| Crystal | Case | Method | Remark | Result |
|---|---|---|---|---|
| Y$_{2}$Si$_{2}$O$_{7}$ in the amorphous state | one H2 molecule | PBE0-D3(BJ) on r2SCAN+rVV10 geometries | not checked against measurements; a learned potential made the glass | solution energy at the lowest site (from the free gas, negative if bound, median over 5 cells) -0.14 eV |
| As$_{2}$Se$_{3}$ in the amorphous state | one triplet O2 molecule | r2SCAN on r2SCAN+rVV10 geometries | not checked against measurements; a learned potential made the glass; the search can miss sites where the gas takes an electron or reacts | solution energy at the lowest site (from the free gas, negative if bound, median over 5 cells) 0.05 eV |
| bond-switching model of amorphous SiO$_{2}$ at normal density | one NO molecule | PBE0-D3(BJ) on r2SCAN+rVV10 geometries | not checked against measurements; the glass is a bond-switching model; the search can miss sites where the gas takes an electron or reacts | solution energy at the lowest site (from the free gas, negative if bound, median over 5 cells) -0.27 eV |
| Ta$_{2}$O$_{5}$ in the amorphous state | one Ne atom | r2SCAN on r2SCAN+rVV10 geometries | not checked against measurements; a learned potential made the glass | solution energy at the lowest site (from the free gas, negative if bound, median over 5 cells) 0.01 eV |
| amorphous Si$_{52}$N$_{56}$H$_{16}$ (a model of Si-rich SiN:H at 13 at.% H concentration) | one triplet O2 molecule | r2SCAN+rVV10 | not checked against measurements; the glass is a bond-switching model; the search can miss sites where the gas takes an electron or reacts | solution energy at the lowest site (from the free gas, negative if bound, median over 5 cells) -0.19 eV; solution energy at the lowest site with zero-point energy (from the free gas, negative if bound, median over 5 cells) -0.16 eV |
| GeO$_{2}$ in the amorphous state | one H2O molecule | r2SCAN+rVV10 | not checked against measurements; a learned potential made the glass | solution energy at the lowest site (from the free gas, negative if bound, median over 5 cells) -0.95 eV; solution energy at the lowest site with zero-point energy (from the free gas, negative if bound, median over 5 cells) -0.83 eV |
| Sc$_{2}$O$_{3}$ in the amorphous state | one Kr atom | rev-vdW-DF2 on r2SCAN+rVV10 geometries | not checked against measurements; a learned potential made the glass | solution energy at the lowest site (from the free gas, negative if bound, median over 5 cells) 2.74 eV |